DFT results

[r²SCAN] BaMg2Au in R3m, (11-20) surface, 9.6 Å film: density of states within about 0.2 eV of the Fermi energy = 0.762 states/eV per atom
[N12] HfS₃TeZr in P2/m, substitutional Nb on the Hf site (NbHf) (4-fold site), 1 in 4 (remark: doubtful: it includes the strain energy of another functional's geometry): substitution energy = 1.55 eV